DFT results

We ran r2SCAN meta-GGA on Mo3Al2Si4 (space group C2) and found that its current spin polarization (I_maj − I_min)/(I_maj + I_min) is 0.00 %, its ωp,min over all directions is 1.95 eV, its largest plasma energy ħω_p along any direction is 3.51 eV, its resistivity scaling figure of merit ρ0 × λ is 22.3 10⁻¹⁶ Ω m², its resistivity–mean free path product along the most favorable axis is 14.4 10⁻¹⁶ Ω m² and its ρ0λ along the worst transport axis is 32.2 10⁻¹⁶ Ω m².
When tetradymite (Bi2Te2S) (space group R-3m, #166) (temperature: 600, carriers: holes, doping: 19) is calculated with AMSET, without screening, in r2SCAN with spin-orbit coupling, the Seebeck coefficient calculated with AMSET at 600 K and a hole concentration of 10¹⁹ cm⁻³ is 154 μV/K.
We ran r2SCAN meta-GGA on WSi (space group P4/nmm, #129) and found that its formation energy from the elements is -0.23 eV/atom.
When Sc3Ir3GaGe2 (space group P-62m, #189) is calculated with r2SCAN meta-GGA, the compression modulus is 172 GPa.
When Y2Ni2Hg (space group Cmmm, #65) is calculated with r2SCAN, at 300 K with vibrations, the equilibrium volume at 300 K (r2SCAN + phonons) is 20.17 Å³/atom.
When GaAlSb2 (space group P-4m2, #115) is calculated with r2SCAN+rVV10, the crystal density is 4.90 g/cm3, the decomposition energy (negative if stable) is 4 meV atom⁻¹ and the cohesive energy is 3.31 eV/atom.
We ran r2SCAN meta-GGA on HfMoC2(10-13) surface (space group P6_3/mmc, #194) and found that its surface energy per unit area is 2.81 J m⁻².
When the (001) surface of BaAu4Al4 (space group I4/m) is calculated with r2SCAN meta-GGA, the vacuum work function is 4.13 eV.
We ran r2SCAN, with HSE06's ε∞ on ScCrTeO6 (space group P321, #150) and found that its static dielectric constant ε0 is 12.3.
We ran r2SCANh on cassiterite (SnO2) and found that its magnetization M is 0.00 μ_B/atom.
We ran r2SCAN+rVV10 on MgZnTeS(11-20) surface (space group P3m1, #156) and found that its surface energy per unit area is 0.49 J m⁻².
When Nd5Ir2O12 (space group C2/m, #12) is calculated with r2SCAN meta-GGA (remark: 4f levels left out), the theoretical smallest valence-to-conduction band separation at the same k-point is 0.31 eV and the theoretical Eg^SOC is 0.33 eV.
We ran Boltzmann equation in the hybrid HSE06 on Cu2ZnGeTeS3 (space group P1, #1) (temperature: 300) and found that its Tr(κph)/3 at 300 K at the HSE06 level is 4.77 W/mK, its κL along the lowest-κ direction at 300 K (HSE06, BTE) is 4.27 W/mK, its HSE06 Boltzmann-transport lattice thermal conductivity anisotropy (highest/lowest direction) at 300 K is 1.20, its average phonon linewidth-to-frequency ratio at 300 K from the Boltzmann transport equation with HSE06 is 3.57 % and its proportion of lattice thermal conductivity due to interband phonon tunnelling at 300 K (Boltzmann transport, HSE06) is 2.51 %.
We ran DFT (PBEsol) on BaSrNbSiO6 (space group F-43m, #216) and found that its crystal density is 6.30 g/cm3, its decomposition energy (negative if stable) is 177 meV atom⁻¹ and its Fermi-level density of states is 0.36 per eV per atom.
When FeO (space group C2/c, #15) is calculated with HSE06 hybrid DFT, the phonon MFP at 50% of cumulative κL at 300 K from the HSE06 Boltzmann transport equation is 15.6 nm, the HSE06-BTE ratio of four-phonon to total scattering for heat-conducting modes at T = 300 K is 8.1 % and the κL enhancement of the isotopically pure crystal over natural abundance at 300 K in HSE06 is 0.26 %.
When Li3CuO2F2 (space group Cmmm, #65) is calculated with r2SCAN+U+rVV10, the crystal density is 3.79 g/cm3 and the decomposition energy (negative if stable) is 33 meV atom⁻¹.
We ran HSE06 hybrid DFT on Ga3BN4 (space group Cm, #8) and found that its magnetization M is 0.00 μ_B/atom.
We ran r2SCAN meta-GGA on MgNi2O3(O2) (space group Cmcm, #63) and found that its formation energy from the elements is -1.22 eV/atom.
When the (0001) surface of K2GeF6 (space group P-3m1) is calculated with r2SCAN meta-GGA, the surface energy per unit area is 0.18 J m⁻².
When BaZr2O5(011) surface (space group Pnma, #62) is calculated with r2SCAN meta-GGA, the surface energy per unit area is 0.91 J m⁻².
We ran r2SCAN+rVV10 on CuZn3InS5 (space group C222_1, #20) and found that its formation energy from the elements is -0.83 eV/atom.
We ran HSE06+D3 on YInS3 (space group Cmc21) and found that its cell volume per atom is 24.8 Å³/atom.
We ran r2SCAN+rVV10 on Bi2SeS2 (space group R3m, #160) and found that its crystal density is 6.88 g/cm3, its decomposition energy (negative if stable) is 17 meV atom⁻¹ and its cohesive energy is 3.22 eV/atom.
When BaSn2S5 (space group Pccn) is calculated with r2SCAN meta-GGA, the formation energy from the elements is -1.02 eV/atom.